When a Zn atom (bonded to 4 O; 3.84 Å from the defect) at an O vacancy holding one H (charge +1; as H on metal; the missing O was bonded to 2 In and 2 Ga; nearest metals Ga at 2.1 Å, In at 2.2 Å, In at 2.2 Å, Ga at 2.4 Å and In at 3.5 Å) in a-InGaZnO (In:Ga:Zn = 3:2:1) is calculated with HSE06 on r2SCAN geometries (remark: such values missed their lab check; a learned potential made the glass), the ⁶⁷Zn quadrupolar coupling constant C_Q is 18.9 MHz.
We ran rev-vdW-DF2//r2SCAN+rVV10 on MoO2Cl2 adsorbed on a full inhibitor layer of (dimethylamino)trimethylsilane (bound by SiMe3(NMe2) → SiC5H14N* + ½ H2; 2.0 per nm²), less one molecule per cell, on Mo(110) (clean surface) (surface cell area 1.54 nm²) (remark: not checked against measurements) and found that its molecular adsorption energy, E(surface + molecule) − E(surface) − E(molecule) is -5.04 eV.
When TS1 of aqueous Si-N scission by OH⁻ (silicon nitride modeled as the cluster SiF3-NHSiH3) (3 further explicit waters, etchant at 1 mol/L, associative path; at this point: Si-O forms and H transfer) is calculated with ωB97M-V/SMD//B3LYP-D4, the Wiberg bond order (WBO) of the silicon–nitrogen bond to the leaving group is 0.88, the IAO charge on the central Si atom is 2.04 e, the leaving-nitrogen IAO charge is -1.24 e and the Wiberg bond index (WBI) for the incipient Si–O bond is 0.07.
When polar o-HfO2 with 6.25% of the cations replaced by Si (Hf30Si2O64 SQS supercell, one configuration, matched to the polar phase's (001) plane at +1% biaxial strain, own lowest-energy orientation) is calculated with r2SCAN+rVV10, the mean Bader charge on Si atoms is 3.30 e, the mean Bader charge on Hf atoms is 2.73 e and the mean Bader charge on O atoms is -1.38 e.